First-principles data

1. triclinic Br5Te4U(011) slab (P-1), terminated by Te over Te, Te (out of Te2Br), Te, Te, TeBr (out of Te2Br), TeBr, Te and 2 Br, from the bulk band edges: r2SCAN+rVV10 ionization potential (IP) 5.04 eV
2. Pr3OsO7 (Cmcm), (001) surface, ending in 2 O over PrOs, from the bulk band edges: r²SCAN (remark: 4f levels left out) ionization potential (IP) 5.02 eV
3. Sr(VO)2(PO4)2 (Fdd2), (010) surface, ending in V over 2 O, from the bulk band edges: r2SCAN+U ionization potential (IP) 7.67 eV
4. Ti2Ni2GaSb (I-42d), (112) surface, ending in GaSb over 2 Ni, from the bulk band edges: HSE06 ionization potential (IP) 5.04 eV